Computed values

crystal & space group & system & functional & result \\
\hline
titanium(IV) telluride & - & atomically thin sheet & PBE & electronic DOS in a window of about ±0.4 eV centered on the Fermi energy 0.489 states/eV per atom \\
NbTa$_{2}$C$_{3}$ & P-3m1 & - & PBEsol & electronic DOS in a window of about ±0.4 eV centered on the Fermi energy 0.328 states/eV per atom \\
MnZnO$_{2}$ & P3m1 & magnetic ordering: ferromagnetic & PBE & electronic DOS in a window of about ±0.4 eV centered on the Fermi energy 0.102 states/eV per atom; spin polarisation near the Fermi level 73.47 %; highest spin magnetic moment among all atomic sites 4.002 μB \\
gamma-vanadium dihydride & - & - & PBEsol & electronic DOS in a window of about ±0.4 eV centered on the Fermi energy 0.480 states/eV per atom; maximum phonon frequency at Γ (simulation cell) 1454 1/cm \\